Simulation summary

monoclinic Cd₄SnSiO₈ (space group P2/m, monoclinic) | DFT-PBEsol | formation energy: -1.56 eV/atom
tetragonal CaNi₂Al (space group P4/mmm, tetragonal) | DFT (r2SCAN) (remark: doubtful) | mean Fermi velocity: 4.050 10⁵ m/s
cubic CePt₄In (space group F4̄3m, cubic), -2% isotropic strain within the (001) plane | OFR2 | calculated band gap: 0.00 eV [measured: unstrained CePt4In (cubic, F-43m): band gap 0 eV (a metal, no gap)]
orthorhombic PbLa₂O₄ (space group Cmcm, orthorhombic) | DFT (r2SCAN) | electron effective mass: 0.65 m_e
cubic MgPtNiIn (space group F4̄3m, cubic), at a pressure of 6 GPa | hybrid DFT (HSE06) | density of states within about 0.2 eV of the Fermi level: 0.353 states/eV per atom | mean Fermi velocity: 9.645 10⁵ m/s
Ca3PbSn2O9 (space group P-3m1) | DFT-PBEsol | volume: 13.8 Å³/atom
HfMoSn2Se8 (space group C2/m), -0.75% biaxial strain in the (010) plane | r²SCAN+rVV10 | longest distance from Mo to its first shell of neighbours: 2.605 Å | strain normal to the (010) plane: 0.379 %
tetragonal NbV₄Rh₅ (space group P4/mmm, tetragonal), -1.2% [100] uniaxial strain | optPBE-vdW | density of states within about 0.2 eV of the Fermi level: 1.074 states/eV per atom